First-principles data

The band of the Si-O stretch of OH bonded to Si (one mode per cell) at the reacting site before the step O-H* + SiMe3(NMe2) → O-SiMe3* + HNMe2 on (2×1)-reconstructed Si(100) surface with each dimer capped by one OH and one H and all OH on the same side of the row (cell area 1.2 nm²) was studied in r2SCAN+rVV10, where its harmonic wavenumber equals 811 cm-1 and its harmonic wavenumber with D in place of H equals 820 cm-1. Within r2SCAN+rVV10, the band of the Hf-Cl stretch of Cl bonded to Hf (the higher in wavenumber of 2 such; one mode per cell) at the reacting site after the step O-HfCl3* + N2H4 → O-HfCl2(NHNH2)* + HCl (earlier: HfCl4 binds at O-H and loses Cl as HCl) on hydroxylated α-cristobalite SiO2(101) (single silanols, 4.9 OH/nm²) (cell area 1.6 nm²) (remark: such values missed their lab check in r2SCAN+rVV10; the product may have lower forms; less sure, as it couples to atoms that were held) is found to have a harmonic wavenumber of 361 cm-1. Within HSE06 at r2SCAN's lattice, a silicon–nitrogen defect pair (Si(Hf)–N(i)) in m-hafnium dioxide (charge +3, C1 symmetry, local vibrational mode: the highest of 4) (remark: its lab check passed, but had no case like this) is found to have a harmonic wavenumber of 1176 cm-1. Within HSE06 at r2SCAN's lattice, a hafnium–hydrogen defect pair (Hf(Al)–H(i)) in alpha-aluminium oxide (charge -1, C1 but nearly C3 symmetry, local vibrational mode: the 3rd highest of 3) is found to have a harmonic wavenumber of 1179 cm-1. Within RPBE at r2SCAN's lattice, a carbon–magnesium defect pair (CSi–MgSi) in beta-silicon nitride (P6_3/m) (charge -1, C1 symmetry, local vibrational mode: the highest of 3 found about its light atoms, mainly a stretch of N-C) (remark: further local modes may be missing) is found to have a harmonic wavenumber of 1439 cm-1.